ordered Hf0.5Zr0.5WN (#99) was studied in DFT-LDA, where its density equals 14.17 g/cm³, its mean distance to the nearest neighbour equals 2.173 Å, its lattice constant a equals 3.111 Å, its lattice constant c equals 8.056 Å and its mean distance from the Zr site to its first shell of neighbours equals 2.230 Å. A sheet of TlGaSSe was studied in GGA-PBEsol (remark: doubtful), where its ionization potential equals 5.58 eV. Within AM05, HfZr3C3N (R3m) (+1.6% biaxial strain in the (0001) plane) is found to have a density of states within about 0.2 eV of the Fermi level of 0.158 states/eV per atom. K2NaBiF6 (#123) (under an applied pressure of 3 GPa) was studied in AM05, where its calculated smallest direct gap equals 3.272 eV.